Calculated properties

[HSE06] SiSb₄Se₇ (P3̄m1, no. 164), on the lattice of SiBi4Se7 (remark: doubtful): computed band gap = 0.45 eV